Calculated properties

Within rev-vdW-DF2, the transition state for diffusion of B into the Al-terminated γ-TiAl(110) surface (indices of the four-atom cell, 1.5 B atoms/nm², between its most stable site up to 2.15 Å deep and that 2.15 to 5 Å deep) (remark: a whole plane shifted sideways, so it may depend on the slab's size) is found to have a vibrational frequency of B in the fixed host (lower of two modes across the path) of 448 cm⁻¹ and a vibrational frequency of B in the fixed host (higher of two modes across the path) of 820 cm⁻¹.

Al/Co-terminated CoAl(110) with B in a subsurface interstitial position (1.5 B atoms/nm², lowest-energy site within 2.15 Å below the surface) was studied in rev-vdW-DF2 (remark: run without spin, though it may be magnetic; a host atom moved far off its site), where its vibrational frequency of B in the fixed host (lowest of three modes) equals 295 cm⁻¹, its vibrational frequency of B in the fixed host (middle of three modes) equals 412 cm⁻¹ and its vibrational frequency of B in the fixed host (highest of three modes) equals 657 cm⁻¹.